Calculated properties

According to PBE, the Zn_Mn defect in Mn₂Al₅ in #127 (12.5% Zn substitution) has a density of states within about 0.4 eV of the Fermi level of 0.489 states/eV per atom, a spin polarisation near the Fermi level of -13.66 %, a net spin moment of the cell of 12.27 μB and a largest spin moment on one atom of 1.995 μB.

At the r2SCAN level, a neutral Se vacancy in a sheet of WSSe (36-atom cell) (remark: doubtful) shows an ionization potential of 5.29 eV.

At the PBE level, As substituting for Se (next to 1 Hg and 3 Mg) in MgHgSe2 in R3m (12.5% As) shows a lattice constant a of 4.342 Å, a lattice constant c of 21.08 Å, a mean distance from the doped site to its 4 nearest neighbours of 2.599 Å and a change in volume per atom of -0.379 %.

At the r2SCAN level, the neutral Vac_Th defect in ThNi₂ in #227 (24-atom supercell) shows a density of states within about 0.4 eV of the Fermi level of 0.708 states/eV per atom.

At the PBE level, Ir₄PdPtNi₂Si₈ in #8 shows a density of 10.34 g/cm³, a mean distance to the nearest neighbour of 2.393 Å, a lattice constant a of 10.88 Å, a lattice constant b of 6.910 Å, a lattice constant c of 8.105 Å and a β of the conventional cell of 131.8 °.

According to r2SCAN, the neutral Vac_Sn defect in zinc tin phosphide in #115 (32-atom supercell, elemental reference states) (remark: doubtful) has a defect formation energy of 4.77 eV.

At the HSE06@PBE level, Cd₃Se₂Te in #186 shows a computed band gap of 0.82 eV.

According to HSE03, half-Heusler yttrium platinum bismuthide has a computed gap between filled and empty levels of 0.000 eV.

At the HSEsol level, a rock-salt sodium iodide(110) slab (4.5 Å thick) shows an electron affinity of 2.11 eV. In experiments on NaI (Fm-3m), the electron affinity is 1.5 eV.

At the MACE-MPA-0 (machine-learned potential) level, a neutral Sb interstitial in BiSb3Te6 in Cm (30-atom cell, from the pure elements) (remark: doubtful: it includes the strain energy of another functional's geometry) shows a defect formation energy of 1.65 eV.

According to PET-MAD-S 1.6+D3(BJ) (machine-learned potential), the neutral Vac_N defect (site 2 of 3) in YSc₄N₅ in #71 (30-atom supercell, elemental reference states) has a defect formation energy of 4.50 eV.

According to PBEsol, ordered Al₀.₂₅In₀.₇₅Sb₀.₂₅As₀.₇₅ in #160 has a density of 5.263 g/cm³, a mean distance to the nearest neighbour of 2.571 Å, a lattice constant a of 8.609 Å, a lattice constant c of 10.59 Å, a mean distance from As to its 4 nearest neighbours of 2.613 Å and a mean distance from Sb to its 4 nearest neighbours of 2.731 Å.

According to r2SCAN+rVV10, ordered SnSi₀.₅Ge₁.₅N₄ in #6 (remark: doubtful: it includes the strain energy of another functional's geometry) has an energy of mixing from Sn3Ge3N8 and Si3Ge3N8 in the P-6 structure of 55.62 meV/atom.

According to HSE06, the (11-20) surface of Cd3SSeTe in P3m1 (4.4 Å film) has a computed band gap of 2.83 eV.

At the PET-OMat-S (machine-learned potential) level, Al5P4As in R3m shows a bulk modulus of 79 GPa.

At the LDA level, a 2D sheet of GST124 in #160 (1L) (remark: doubtful) shows an electron affinity of 4.87 eV.